| compound | space group | method | result |
|---|---|---|---|
| hexagonal MnPtGa | P$\bar{6}$2m, No. 189 | r2SCAN | quadrupole coupling size (Ga) 29.2 MHz; highest NQR line (Ga) 14.7 MHz |
| monoclinic RbCuMnCl$_5$ | C2/c, No. 15 | r2SCAN+U+rVV10 | quadrupole coupling size (Cu) 78.1 MHz; highest NQR line (Cu) 39.1 MHz; field gradient Vzz (Mn) -3.22 ×10²¹ V/m²; field gradient's asymmetry (Mn) 0.75; quadrupole coupling size (Mn) 25.7 MHz; highest NQR line (Mn) 7.07 MHz |
| triclinic C$_{12}$H$_9$ClFNO$_3$ | P$\bar{1}$, No. 2 | r2SCAN+rVV10 | quadrupole coupling size (Cl) 72.5 MHz; highest NQR line (Cl) 36.4 MHz; field gradient Vzz (F) 27.8 ×10²¹ V/m²; field gradient's asymmetry (F) 0.19 |
| Sr3PtGa3Ge2 | P-62m | r2SCAN | quadrupole coupling size (Ga) 25.2 MHz; highest NQR line (Ga) 12.9 MHz; field gradient Vzz (Ge) -20.7 ×10²¹ V/m²; field gradient's asymmetry (Ge) 0.00; quadrupole coupling size (Ge) 98.3 MHz; highest NQR line (Ge) 16.4 MHz |
| monoclinic In$_2$GaF$_5$ | C2/c, No. 15 | r2SCAN+rVV10 | quadrupole coupling size (Ga) 28.2 MHz; highest NQR line (Ga) 14.5 MHz |
| monoclinic ZnGaAlTe$_2$Se$_2$ | C2, No. 5 | r2SCAN+rVV10 | quadrupole coupling size (Ga) 4.38 MHz; highest NQR line (Ga) 2.25 MHz; field gradient Vzz (Al) -0.34 ×10²¹ V/m²; field gradient's asymmetry (Al) 0.37; quadrupole coupling size (Al) 1.20 MHz; highest NQR line (Al) 0.350 MHz |
| orthorhombic LaCuAsP | Imm2, No. 44 | r2SCAN | quadrupole coupling size (Cu) 6.34 MHz; highest NQR line (Cu) 3.22 MHz; field gradient Vzz (As) 23.7 ×10²¹ V/m²; field gradient's asymmetry (As) 0.59; quadrupole coupling size (As) 178 MHz; highest NQR line (As) 94.0 MHz |
| Tl2SrCuBr5 | Cmc21 | r2SCAN+rVV10 | quadrupole coupling size (Cu) 9.52 MHz; highest NQR line (Cu) 5.09 MHz |
| rhombohedral Na$_4$ZnCr$_3$O$_8$ | R$\bar{3}$m, No. 166 | r2SCAN+U | quadrupole coupling size (Cr) 6.55 MHz; highest NQR line (Cr) 3.73 MHz |
| tetragonal La$_2$Au$_4$GaGe$_3$ | P$\bar{4}$m2, No. 115 | r2SCAN | quadrupole coupling size (Ga) 26.6 MHz; highest NQR line (Ga) 13.3 MHz |
| trigonal BaScPt$_2$Ga$_2$ | P$\bar{3}$m1, No. 164 | r2SCAN | quadrupole coupling size (Sc) 4.78 MHz; highest NQR line (Sc) 1.02 MHz; field gradient Vzz (Ga) 12.0 ×10²¹ V/m²; field gradient's asymmetry (Ga) 0.00; quadrupole coupling size (Ga) 49.4 MHz; highest NQR line (Ga) 24.7 MHz |
| orthorhombic ScRh$_3$Ga$_2$ | Cmmm, No. 65 | r2SCAN | quadrupole coupling size (Ga) 5.13 MHz; highest NQR line (Ga) 2.68 MHz |
| trigonal MoOF | P3m1, No. 156 | r2SCAN+U+rVV10 | quadrupole coupling size (O) 3.91 MHz; highest NQR line (O) 1.17 MHz; field gradient Vzz (F) -3.28 ×10²¹ V/m²; field gradient's asymmetry (F) 0.00 |
| Ba2PdZn6Al | R-3m | r2SCAN | quadrupole coupling size (Pd) 37.2 MHz; highest NQR line (Pd) 11.2 MHz; field gradient Vzz (Zn) -6.78 ×10²¹ V/m²; field gradient's asymmetry (Zn) 0.02; quadrupole coupling size (Zn) 20.0 MHz; highest NQR line (Zn) 6.00 MHz |
| La6Co2Pd | P-31m | r2SCAN+rVV10 | quadrupole coupling size (Co) 2.89 MHz; highest NQR line (Co) 0.619 MHz; field gradient Vzz (Pd) -1.71 ×10²¹ V/m²; field gradient's asymmetry (Pd) 0.00; quadrupole coupling size (Pd) 27.2 MHz; highest NQR line (Pd) 8.17 MHz |
| hexagonal Ta$_2$V$_3$Ir | P6$_3$/mmc, No. 194 | r2SCAN | quadrupole coupling size (V) 3.28 MHz; highest NQR line (V) 0.647 MHz |